Formula & Space group & Case & Functional & Remark & Result \\
\hline
WO$_{3}$ (tungstia) & Pm-3m & (001) biaxial strain, ε = +0.5% & DFT (PBE) & - & lowest optical phonon at the zone centre (negative if imaginary) -302.4 cm⁻¹ \\
β-tritin tetranitride & P6$_{3}$/m & - & DFT (PBEsol) & - & lowest optical phonon at the zone centre (negative if imaginary) 32.06 cm⁻¹ \\
intermetallic NbFeCo$_{3}$Cu$_{3}$ & P-4m2 & - & MACE-MPA-0 (machine-learned potential) & - & lowest optical phonon at the zone centre (negative if imaginary) 114.8 cm⁻¹ \\
intermetallic Sr$_{2}$CdAlBi$_{4}$ & I-4m2 & - & PET-OMAD-S (machine-learned potential) & - & lowest optical phonon at the zone centre (negative if imaginary) 33.77 cm⁻¹ \\
PtPdSi (platinum palladium silicide) & P-62m & (0001) biaxial strain, ε = -1% & DFT (PBE) & - & lowest optical phonon at the zone centre (negative if imaginary) 52.90 cm⁻¹ \\
Ta$_{3}$MnS$_{6}$ (tantalum manganese sulfide) & P6$_{3}$/mcm & - & MACE-MPA-0 (machine-learned potential) & - & lowest optical phonon at the zone centre (negative if imaginary) 41.19 cm⁻¹ \\
intermetallic AgAl & P-6m2 & (0001) biaxial strain, ε = +1.6% & EAM (force field) & doubtful: it relaxed to a cell whose proportions differ from the given one's by over 8% & lowest optical phonon at the zone centre (negative if imaginary) 82.03 cm⁻¹ \\
MgZnO2 & R-3m & -2% uniaxial strain along [0001] & DFT (PBEsol) & - & lowest optical phonon at the zone centre (negative if imaginary) 174.1 cm⁻¹; mean electronic relative permittivity 4.014 \\
In$_{2}$GaAlO$_{6}$ (indium gallium aluminum oxide) & P-6m2 & - & PBE+D3(BJ) & - & lowest optical phonon at the zone centre (negative if imaginary) 85.15 cm⁻¹ \\
Si9C & Cm & - & GFN1-xTB (tight binding) & - & lowest optical phonon at the zone centre (negative if imaginary) 115.6 cm⁻¹ \\
intermetallic V$_{2}$Co$_{3}$Cu$_{3}$ & C2/m & - & PET-OMat-S (machine-learned potential) & - & lowest optical phonon at the zone centre (negative if imaginary) 110.8 cm⁻¹ \\
intermetallic Li$_{2}$Pd & P6/mmm & - & DFT (PBE) & - & lowest optical phonon at the zone centre (negative if imaginary) -113.2 cm⁻¹ \\